{"formula": "In₃Ca₂As₃", "sg": "P4mm, No. 99", "xc": "SevenNet-0 (machine-learned potential)", "cell volume per atom [Å³ per atom]": 24.6}